We ran binary-encounter-Bethe (BEB) theory on G0W0 levels//ωB97X-D3(BJ) on gaseous ZnClBr (name: bromochlorozinc) (remark: not checked against measurements) and found that its electron collisional ionisation rate coefficient in a Maxwellian plasma with kT_e = 2 eV is 2.2e-16 m³/s, its electron collisional ionisation rate coefficient in a Maxwellian plasma with kT_e = 3 eV is 2.1e-15 m³/s, its electron collisional ionisation rate coefficient in a Maxwellian plasma with kT_e = 5 eV is 1.4e-14 m³/s and its electron collisional ionisation rate coefficient in a Maxwellian plasma with kT_e = 10 eV is 7.4e-14 m³/s.